Simulation summary

Calculations on atomic N adsorbed on Ru(0001) precovered with 0.6 cymene per nm² (1.59 nm² cell, cymene: p-cymene) with r2SCAN+rVV10//rev-vdW-DF2 (remark: the same calculation in rev-vdW-DF2 missed its lab check on clean surfaces; the clean surface's cell may differ in width) yield an adsorption energy relative to that on the clean surface (positive = destabilized) of -0.04 eV.

Calculations on Al(CH3)2Cl on RuAl(100), Al termination, precovered with 3.1 (Cp) per nm² (supercell area of 1.61 nm²) with rev-vdW-DF2 (remark: this method missed its lab check on clean surfaces; the clean surface's cell may differ in width; it binds differently on the clean surface) yield an adsorption energy relative to that on the clean surface (positive = destabilized) of 0.91 eV.

Calculations on AlCl3 adsorbed on Al-terminated θ-CuAl2(001) precovered with 2.2 hfac per nm² (1.83 nm² cell, hfac: hexafluoroacetylacetonate) with rev-vdW-DF2 (remark: this method missed its lab check on clean surfaces; the layer rearranges into a lower form than its reference; the search may have missed a lower arrangement of the layer; the clean surface's cell may differ in width) yield an adsorption energy relative to that on the clean surface (positive = destabilized) of 0.65 eV.

With rev-vdW-DF2, we obtain for OH adsorbed on Ir(111) precovered with hexafluoroacetylacetonate at 1.9 per nm² (1.61 nm² cell, hfac: hexafluoroacetylacetonate) (remark: this method missed its lab check on clean surfaces; the layer rearranges into a higher form than its reference, and a lower one may exist; the clean surface's cell may differ in width) an adsorption energy relative to that on the clean surface (positive = destabilized) of -0.07 eV.